Task: estimate the r²SCAN result for Gd6PtAg2 [P-62m].
Answer: shear modulus of elasticity 19 GPa and Young's modulus E 50 GPa

Q: What does r2SCAN+rVV10 give for PdSe2Br6 [P-1]?
A: The density is 4.55 g cm⁻³, the ΔE vs. competing phases is 5 meV per atom and the atomization energy per atom is 2.32 eV per atom.